First-principles data

zinc-blende aluminium arsenide, Ta_{Al} center, charge +2, no free-carrier scattering, 1e20 defects/cm³
functional: HSE06 (partly with r²SCAN force constants) + T-matrix and Boltzmann transport
remark: the same calculation in r2SCAN missed its lab check on dopants that give free carriers; the defect's scattering is probably a little low; from a small supercell, whose images affect the defect strongly
phonon thermal conductivity at 300 K with defect-induced force-constant changes but no mass difference: 41.6 W/(m·K)

amorphous InGaZnO_x (In/Ga/Zn molar ratio 1/3/6), Ga atom (bonded to 4 O; 3.54 Å from the defect) at an O vacancy holding one H (charge +1; as H on metal; the missing O was bonded to 1 Ga and 3 Zn; nearest metals Ga at 1.7 Å, Zn at 2.0 Å, Zn at 2.1 Å, Zn at 2.6 Å and Zn at 3.4 Å)
functional: HSE06 on r²SCAN geometries
remark: such values missed their lab check; a learned potential made the glass
C_Q(⁷¹Ga): 15.0 MHz